Calculated properties

rVV10 predicts that MoNbSe6W [#156] has a DOS near E_F (about ±0.2 eV) of 0.343 states/eV per atom, an isotropic shear modulus μ (Hill approximation) of 29.52 GPa, a Young's modulus (Voigt–Reuss–Hill average) of 74.03 GPa, an elastic constant C11 of 156.5 GPa, an elastic constant C12 of 44.35 GPa and an elastic constant C13 of 16.87 GPa.